Simulation summary

When Mg12 Sc3 Y1 in P4/mmm is calculated with r²SCAN, the average Bader volume of Y is 23.0 Å³, the average Bader volume of Sc is 18.8 Å³ and the average Bader volume of Mg is 24.8 Å³. When CH2N6O2 in P-1 is calculated with r2SCAN+rVV10, the average Bader volume of C is 4.6 Å³, the average Bader volume of H is 2.5 Å³, the average Bader volume of O is 15.1 Å³ and the average Bader volume of N is 12.9 Å³. We ran r²SCAN on Ga2 Ir1 Rh1 Y2 in Pmc2_1 and found that its average Bader volume of Y is 15.3 Å³, its average Bader volume of Rh is 23.6 Å³, its average Bader volume of Ir is 26.4 Å³ and its average Bader volume of Ga is 16.7 Å³. When Cu1 O8 W2 Y1 in P2/c is calculated with r²SCAN, the average Bader volume of Y is 12.4 Å³, the average Bader volume of Cu is 11.3 Å³, the average Bader volume of W is 9.1 Å³ and the average Bader volume of O is 13.1 Å³.